DFT results

crystal	case	functional	remark	result
amorphous Hf2Si2O5N2	reaction Si-N + NH3 → Si-NH2 + H-N of one molecule with one Si-N bond, at one 1.78 Å bond picked for a low transition state and for a low product, with the attacked Si bonded to 3 O and 1 N, and the leaving N to 3 Si at angles of 116° and 120° to the bond	transition-state theory on r2SCAN+rVV10	not checked against measurements; a learned potential made the glass; the search is unsure in glasses with a metal; rough, as the saddle's unstable mode wasn't resolved; no tunnelling or back reaction	decadic logarithm of the rate coefficient in s⁻¹ for a molecule in the site neighbouring the bond at 400 °C 11.0; log10 of the rate in s⁻¹, normalized per bond, at the equilibrium gas loading for 1 bar and 400 °C 2.6; decadic logarithm of the rate coefficient in s⁻¹ for a molecule in the site neighbouring the bond at 900 °C 11.8; log10 of the rate in s⁻¹, normalized per bond, at the equilibrium gas loading for 1 bar and 900 °C 3.3
porous organosilica glass (SiCOH) with Me/Si = 2/3 (simulation cell: Si27C18O45H54)	reaction Si-CH3 + H2 → Si-H + CH4 of one molecule with one Si-CH3 bond, a single 1.84 Å bond, picked for its low TS energy, between the attacked Si (bound to 3 O, 1 C) and the leaving C (bound to 3 H, 1 Si, angles to the bond 109°, 111°, 112°)	transition-state theory on r2SCAN+rVV10	not checked against measurements; the glass is a bond-switching model; other bonds change too; may be several orders of magnitude too high; no tunnelling or back reaction	decadic logarithm of the rate coefficient in s⁻¹ for a molecule in the site neighbouring the bond at 25 °C -41.1; log10 of the rate in s⁻¹, normalized per bond, at the equilibrium gas loading for 1 bar and 25 °C -43.7
H diffusing outward at the Ir(111) surface	H coverage 1.7 nm⁻², lowest-energy subsurface site (depth ≤ 2.15 Å) → lowest-energy adsorption site, no tunneling correction	r2SCAN+rVV10 + harmonic transition-state theory on rescaled rev-vdW-DF2 geometries and vibrations	-	base-10 logarithm of the rate constant in s⁻¹ at 200 °C 12.7; base-10 logarithm of the rate constant in s⁻¹ at 300 °C 12.8; base-10 logarithm of the rate constant in s⁻¹ at 400 °C 12.8
the gas-phase reaction SiH3Br → SiH2 + HBr	-	transition-state theory on ωB97M(2)//ωB97M-V with Lindemann falloff	the same calculation in ωB97M-V missed its lab check on main-group rates; the saddle lies below the separated products	log10 k (s⁻¹) at 300 °C in 100 Pa N2 -14.7
amorphous Si40O70 (SiOₓ, x = 1.75)	reaction Si-Si + HF → Si-F + H-Si of one molecule with one Si-Si bond, at one representative 2.38 Å bond, attacked Si coordinated to 3 O and 1 Si, leaving Si coordinated to 3 O and 1 Si at 109°, 110° and 117° to that bond	transition-state theory on r2SCAN+rVV10	not checked against measurements; the glass is a bond-switching model; other bonds change too; may be several orders of magnitude too high; no tunnelling or back reaction	decadic logarithm of the rate coefficient in s⁻¹ for a molecule in the site neighbouring the bond at 25 °C -17.3; log10 of the rate in s⁻¹, normalized per bond, at the equilibrium gas loading for 1 bar and 25 °C -18.2
the gas-phase reaction cyclo[CH2CH2CH2CH2CH2CH2CH2CH2] → cyclo[CH2CH2CH2CH2CH2CH2CHCH] + H2	-	transition-state theory on ωB97M-V//PBE0-D3(BJ) with Lindemann falloff	this method missed its lab check on main-group rates	log10 k (s⁻¹) at 300 °C in 100 Pa N2 -30.2
penetration of atomic hydrogen into the silicon-terminated (011) surface of IrSi	axes b < a < c, the most weakly bound atom of an adsorbed layer of 10.2 H atoms/nm² (8 per cell), with the others left on the surface, from its most stable site up to 2.15 Å deep to that 2.15 to 4.3 Å deep, no tunneling	rev-vdW-DF2 + harmonic transition-state theory	not checked against measurements; a whole plane shifted sideways, so it may depend on the slab's size	base-10 logarithm of the rate constant in s⁻¹ at 200 °C 7.6; base-10 logarithm of the rate constant in s⁻¹ at 300 °C 8.5; base-10 logarithm of the rate constant in s⁻¹ at 400 °C 9.2
gas-phase reaction Ir(EtCp)(chd) → Ir(CH3)(chd) + cyclo[C(CH2)CHCHCHCH]	chd: 1,3-cyclohexadiene	transition-state theory on ωB97M(2)//PBE0-D3(BJ) with Lindemann falloff	the same calculation in ωB97M-V missed its lab check on main-group rates; the saddle lies below the separated products	log10 k (s⁻¹) at 300 °C in 100 Pa N2 -16.8